DFT results

- lithium chromium technetium oxide (Li4Cr2TcO7) in P1, triclinic: r2SCAN+U largest atomic magnetic moment 2.38 μ_B, μ0M 0.29 T, energy change from FM to the most stable non-FM ordering -89 meV per magnetic atom
- Heusler Co2MnSi: PBE largest atomic magnetic moment 2.89 μ_B, μ0M 1.31 T, absolute value of the spin polarization at EF 100 %, energy change from FM to the most stable non-FM ordering 142 meV per magnetic atom [measured: ordered moment 3.57 μB (Heusler, for Mn), saturation magnetisation 1.282 T (bulk)]
- LiFeSe2 in Pna21: r2SCAN largest atomic magnetic moment 3.50 μ_B, μ0M 0.00 T, energy change from FM to the most stable non-FM ordering -439 meV per magnetic atom
- Cr2(CN2)3 in C2/m, monoclinic: PBE largest atomic magnetic moment 2.40 μ_B, μ0M 0.00 T, energy change from FM to the most stable non-FM ordering -21.2 meV per magnetic atom
- lithium manganese fluoride (LiMnF3) in R3, rhombohedral: r2SCAN (remark: the magnetic order is undecided) largest atomic magnetic moment 4.17 μ_B, μ0M 0.79 T, energy change from FM to the most stable non-FM ordering -9 meV per magnetic atom
- zinc manganese chloride (ZnMn2Cl6) in Pnnm, orthorhombic: r2SCAN+U+rVV10 largest atomic magnetic moment 4.47 μ_B, μ0M 0.00 T, energy change from FM to the most stable non-FM ordering -15 meV per magnetic atom
- MgOs in P4/mmm: r2SCAN (remark: the magnetic order is undecided) largest atomic magnetic moment 0.74 μ_B, μ0M 0.30 T, absolute value of the spin polarization at EF 29 %, energy change from FM to the most stable non-FM ordering 0.7 meV per magnetic atom
- cobalt nickel nitride (Co3NiN) in Pm-3m, cubic: r2SCAN largest atomic magnetic moment 1.61 μ_B, μ0M 1.31 T, absolute value of the spin polarization at EF 81 %, energy change from FM to the most stable non-FM ordering 84 meV per magnetic atom
- Mn2(BF4)F3 in C2: r2SCAN+U+rVV10 largest atomic magnetic moment 4.11 μ_B, μ0M 0.00 T, energy change from FM to the most stable non-FM ordering -18 meV per magnetic atom
- CsMn2SbS in I4mm, tetragonal: r2SCAN largest atomic magnetic moment 4.00 μ_B, μ0M 0.00 T, energy change from FM to the most stable non-FM ordering -391 meV per magnetic atom
- hafnium chromium phosphide (HfCrP) in Pnma, orthorhombic: r2SCAN largest atomic magnetic moment 2.40 μ_B, μ0M 0.00 T, absolute value of the spin polarization at EF 0.0 %, energy change from FM to the most stable non-FM ordering -170 meV per magnetic atom
- LiNiCo3O8 in R-3m: r2SCAN (remark: the magnetic order is undecided) largest atomic magnetic moment 0.52 μ_B, μ0M 0.00 T, absolute value of the spin polarization at EF 0.0 %, energy change from FM to the most stable non-FM ordering -1 meV per magnetic atom
- magnesium nickel oxide (MgNi2O4) in Imma, orthorhombic: r2SCAN+U largest atomic magnetic moment 1.66 μ_B, μ0M 0.00 T, energy change from FM to the most stable non-FM ordering -115 meV per magnetic atom
- ThNpCN in P4/nmm, tetragonal: r2SCAN largest atomic magnetic moment 2.84 μ_B, μ0M 0.00 T, absolute value of the spin polarization at EF 0.0 %, energy change from FM to the most stable non-FM ordering -71.7 meV per magnetic atom
- Y12Co5Cu2 in Imm2: r2SCAN largest atomic magnetic moment 1.20 μ_B, μ0M 0.07 T, absolute value of the spin polarization at EF 2 %, energy change from FM to the most stable non-FM ordering 3 meV per magnetic atom
- CsCl-type MnHg in Pm-3m: PBE largest atomic magnetic moment 3.87 μ_B, μ0M 0.00 T, absolute value of the spin polarization at EF 0.0 %, energy change from FM to the most stable non-FM ordering -102 meV per magnetic atom [measured: ordered moment 3.7 μB (powder, for Mn, neutron diffraction)]